Calculated properties

LiVTe$_{2}$ (P6$_{3}$/mmc, hexagonal), keeping the LiNbTe$_{2}$ lattice
functional: DFT-HSE06
lowest q = 0 optical phonon frequency ν$_{opt}$ (minus sign if imaginary): 31.68 cm-1